DFT results

Formula	Space group	System	Functional	Result
NaCeF4	I41/amd	-	HSE	calculated energy band gap 4.61 eV
MgRuPtGa	Pmmm	-	r²SCAN	EFG asymmetry parameter η at the Ru site 0.51
SrScIrO6	P312	-	r²SCAN	EFG Vzz (Ir) 2.22 ×10²¹ V/m²; EFG asymmetry parameter η at the Ir site 0.00; absolute value of eQV_zz/h at the iridium nucleus 43.7 MHz; highest-frequency Ir NQR line 21.9 MHz
CoPt6Ga	P4/mmm	-	r²SCAN + SOC	orbital moment per Co atom (M ∥ c) 0.051 μB; mL(Co) with spins along the a direction 0.047 μB
BaCr3(BO3)4	R32	-	HSE	highest Cr on-site moment magnitude within atom-centered spheres 2.47 μB
alpha-Hf(HPO4)2·H2O	-	vacant hydrogen site (Va_H), lattice site 4e (0.33, 0.77, 0.33), growth environment where the defect forms most readily	r²SCAN+rVV10 with HSE06 band edges	ΔEf(q = +2) with the Fermi energy at the VBM -0.58 eV; ΔEf(q = 0) with the Fermi energy at the VBM 1.28 eV; ΔEf(q = -1) with the Fermi energy at the VBM 3.62 eV
Sc2Fe3Pt	P63/mmc	-	r²SCAN + SOC	orbital moment per Sc atom (M ∥ c) -0.041 μB; orbital moment per Fe atom (M ∥ c) 0.061 μB; orbital moment per Pt atom (M ∥ c) 0.085 μB; mL(Sc) with spins along the a direction -0.013 μB; mL(Fe) with spins along the a direction 0.074 μB; mL(Pt) with spins along the a direction 0.076 μB
CaCuN	P42/mmc	p-type carriers	HSE06 + SOC	maximum PF/τ at 300 K 43 ×10¹⁰ W/(m K² s); maximum PF/τ at 600 K 86 ×10¹⁰ W/(m K² s); maximum PF/τ at 900 K 110 ×10¹⁰ W/(m K² s)
RhSi2O(PO4)3	P321	at 600 K	r²SCAN	frequency at 50% cumulative lattice thermal conductivity for 100 nm grains 60 cm-1
Na6AgBr8	Fm-3m	-	HSE	calculated energy band gap 0.34 eV
Y12Ni6Sn	Im-3	-	r²SCAN	Curie point 8.9 K; magnetic ordering temperature in the mean-field approximation 12 K; ΘCW 12 K; magnon bandwidth W 31 meV
FePt2	C2/m	-	r²SCAN + SOC	MAE per unit volume 1.66 MJ/m³; anisotropy energy E_ani 0.45 meV per magnetic atom; μ₀H_a 3.9 T; magnetic hardness parameter √(K/(μ₀M_s²)) 1.34; theoretical maximum energy product 232 kJ/m³